DFT results

According to r²SCAN+rVV10, the reaction Ru(tmm)(CO)3 → C7H5O3Ru* + H* (by C-H scission; Ru(tmm)(CO)3 = tricarbonyl(trimethylenemethane)ruthenium) at a full inhibitor layer of FC6H4NH2 (bound by FC6H4NH2 → C6H5NF* + ½ H2; 2.5 per nm²) on bare Ru(0001) (1.57 nm² cell) (remark: not checked against measurements; the top may be a constrained point on the way into the layer) has an energy of the transition state with respect to the separated reactants of 0.80 eV and a change in transition-state energy on inhibition, inhibited minus uninhibited, most favourable site on each surface of 4.43 eV.
At the r²SCAN+rVV10 level, MoCl5 adsorbed on a full inhibitor layer of acetone (bound by acetone → C3H5O* + ½ H2; 4.7 per nm²), less one molecule per cell, on pristine W(110) (1.48 nm² supercell) (remark: not checked against measurements; the inhibitors move aside, over an unknown barrier) shows an E_ads of the molecule (negative = bound) of -2.94 eV.
At the RPBE//r²SCAN+rVV10 level, the reaction Hf(NMe2)4 → Hf(NMe2)3* + NMe2* (Hf(NMe2)4 = tetrakis(dimethylamido)hafnium) on bare β-Mo2N(001) (1.44 nm² cell) (remark: r2SCAN+rVV10 missed its lab check on barriers; its electronic state is in doubt; r2SCAN+rVV10's magnetism here may be an artefact; the saddle may be that of another motion; the slab has a lower form) shows a barrier height measured from the adsorbed state of 0.72 eV and an energy of the transition state with respect to the separated reactants of 0.71 eV.
At the transition-state theory on ωB97M-V//r²SCAN+rVV10 level, the reaction O-H* + HfCpCl3 → O-HfCl3* + CpH (HfCpCl3 = trichloro(cyclopentadienyl)hafnium) at a full inhibitor layer of (dimethylamino)trimethylsilane (bound by SiMe3(NMe2) + H* → SiC3H9* + C2H7N; 2.5 per nm²) on amorphous HfO2 surface with an OH density of 6.7 nm⁻² (1.19 nm² surface unit cell, gas-phase pressure of 10 Pa) (remark: not checked against measurements; one patch of a glass that a learned potential made; with estimated vibrations) shows a log k (base 10, k in s⁻¹) for the surface reaction from the adsorbed state at 250 °C of -4.2.